First-principles data

Task: estimate the DFT (r2SCAN) result for MoGeAs [No. 12].
Answer: bulk modulus 146 GPa